Computed values

rMS-RPBEl run on ZrAsS in C2/m, neutral N interstitial, 30-atom cell, from the pure elements (remark: doubtful: it includes the strain energy of another functional's geometry) finished: formation enthalpy = 1.27 eV
r2SCAN+D3(BJ) run on tetragonal Al3Ir (100) surface in P4_2/mnm, 6.5-Å-thick slab finished: surface energy σ = 2.23 J/m2
HSE12 run on BaAgBiS3 in P21/m, (100) surface, 8.2 Å film finished: valence band maximum below the vacuum level = 5.55 eV
PBEsol+DMFT run on Fe2NiP in I-4 finished: computed band gap = 0.00 eV
PBEsol run on tetragonal Al2Ga3N2P3 in I-4m2 finished: V/N = 16.0 Å^3/atom
r2SCAN run on tetragonal Cr3V2 in I4/mmm finished: a-axis length = 2.878 Å, c-axis length = 14.45 Å
HSE06+D3(BJ) run on hexagonal SeTe2 in P6_3mc, two-dimensional crystal, 2L (remark: doubtful) finished: conduction band minimum below the vacuum level = 5.24 eV
r2SCAN run on monoclinic F3InMn (100) surface in C2/m, 10.8-Å-thick slab (remark: not the ground state) finished: net magnetization = 1.00 μ_B/atom
HSE06 run on tetragonal Ge4Pd3RhY2 in P-4m2, neutral Pd-on-Ge antisite defect (Pd_Ge) (site 2 of 3), 40 atoms per supercell, pure elements as reference (remark: doubtful: it includes the strain energy of another functional's geometry) finished: formation enthalpy = -0.45 eV
r2SCAN+D3(BJ) run on monoclinic Pt3S5Se in Cm, two-dimensional crystal, 2L (remark: doubtful) finished: me* = 0.39 m0
optB86b-vdW run on CuAl2-type iron distannide (remark: not the ground state) finished: density of electronic states g(E) within roughly 0.4 eV on either side of the Fermi level = 0.642 states/eV per atom, electron spin polarization in an energy window around EF = -31.21 %, largest atomic spin magnetic moment = 1.625 Bohr magnetons [measured: ordered moment = 1.64 μB (C16 (CuAl2 type), for Fe, 5 K)]
vdW-DF3-opt2 run on orthorhombic AlCuSeTe in I2_12_12_1, Se-site Sb (Sb_Se), substituted fraction x = 1/8 finished: computed largest energy gap near the Fermi level = 0.612 eV, computed energy gap between occupied and unoccupied states = 0.000 eV